DFT results

Crystal  Symmetry  System  Functional  Result
Fe4PtNi  Cmmm  -  DFT (PBEsol)  formation energy from the elements -0.04 eV/atom
Cu2ZnTiS2Se2  Fmm2  -  PET-OMat-S (machine-learned potential)  volume per atom 20.8 Å3/atom
Hf2NbIrO8  Cmm2  -  HLE17  calculated energy band gap 0.84 eV
NaHgBiBr3Cl3  P1  -  MACE-MPA-0 (machine-learned potential)  bulk modulus B0 7 GPa
Li2AcGaSe3S  Cm  -  PET-OMat-S+D3(BJ) (machine-learned potential)  lowest zone-centre optic mode frequency (negative when imaginary) 71.90 cm-1
BaZnO2  Cmcm  +1% biaxial strain in the (010) plane  DFT (PBEsol)  strain energy per atom 1.605 meV atom⁻¹; average in-plane stress (tensile positive) 1.681 GPa
InGa3P2As2  Amm2  -  sX-LDA  calculated smallest direct gap 0.980 eV
MgCdS2  I4_1/amd  -  B3PW91  calculated smallest direct gap 2.843 eV
Ag2BaSrSb2  P-4m2  -  SevenNet-l3i5 (machine-learned potential)  lowest zone-centre optic mode frequency (negative when imaginary) -34.95 cm-1
Ba3Ca3Bi2SbH3  R32  at p = 2 GPa  HSE03  volume per atom 27.6 Å3/atom
Na2Ba2BiSb  P-4m2  -  DFT (r2SCAN)  electron effective mass m* 0.20 m_0
CuGaC4N4  P-43m  -  hybrid DFT (HSE06)  calculated energy band gap 4.66 eV
BaSn3Pd  I4mm  -  SCAN+rVV10  volume per atom 26.7 Å3/atom
15R-ZnS  R3m  biaxially strained by +3% in the (0001) plane  DFT-LDA  strain energy per atom 17.10 meV atom⁻¹; average in-plane stress (tensile positive) 4.693 GPa
TaPtSi  P6_3mc  -  r2SCAN+rVV10  volume per atom 15.3 Å3/atom
MgPb4Se4S  Immm  -  PBE0  calculated energy band gap 1.37 eV
CrGa2Se4  P-3m1  cell parameters taken from CrGa2S4  DFT (r2SCAN)  magnetic moment per atom 0.53 μB per atom
NaAlSnS4  I-4  -  DFT (r2SCAN)  lowest zone-centre optic mode frequency (negative when imaginary) 89.70 cm-1
BeCdZn2S4  R3m  -  MGGAC  electron effective mass m* 0.28 m_0
ZrMo3C2N2  Pmmm  cell parameters taken from ZrNb3C2N2  DFT (PBEsol)  density of electronic states g(E) within roughly 0.2 eV on either side of the Fermi level 0.686 states/eV per atom
RhCu2Ga  P4/mmm  +3% uniaxial strain along [110], other dimensions held  OFR2  density of electronic states g(E) within roughly 0.2 eV on either side of the Fermi level 0.242 states/eV per atom; average electron speed at the Fermi level 6.339 10⁵ m/s; strain energy per atom 10.13 meV atom⁻¹; uniaxial normal stress (compression negative) 8.421 GPa
TaAu5  Cmmm  -  r2SCAN+rVV10  formation energy from the elements 0.07 eV/atom
NaAg3HfS4  P-43m  -  AM05  formation energy from the elements -0.73 eV/atom
SrCaS2O8  R-3  -  r2SCAN+D4  volume per atom 12.7 Å3/atom